Computed values

clean NiSi(010) slab (Miller indices referred to the Pnma cell with b shortest), F atom (bonded to Si of the surface) of reacted hexafluorobutadiene (split into C4F5 (on Ni and Si) and F (on Si)), 0.89 nm⁻² coverage by r²SCAN ΔSCF on r²SCAN+rVV10 geometries (remark: not checked against measurements; the thin slab distorts; the surface is metastable, as it has a lower form; other products may be lower) -> core-level F 1s binding-energy shift (relative to F bonded to C in gaseous C4F6, F-C 1.35 Å, after adding the adsorbate-free surface's work function) -4.02 eV, initial-state part of the F 1s shift (relative to F bonded to C in gaseous C4F6, F-C 1.35 Å, after adding the adsorbate-free surface's work function) -1.28 eV, final-state (screening) part of the F 1s shift (relative to F bonded to C in gaseous C4F6, F-C 1.35 Å, after adding the adsorbate-free surface's work function) -2.74 eV
amorphous phase of Zr2Al2O7, reaction Zr-O + H2 → Zr-H + H-O of one molecule with one Zr-O bond, reaction at one typical 2.16 Å bond, where the attacked Zr has 6 O ligands and the departing O binds 1 Al and 2 Zr at 117° and 125° to that bond by r²SCAN+rVV10 (remark: a learned potential made the glass; other bonds change too; the attacked bond doesn't fully break) -> zero-point correction to the transition-state energy (relative to the free gas and the empty glass) 0.18 eV, zero-point correction to the reaction energy (from the free gas and the empty glass) 0.26 eV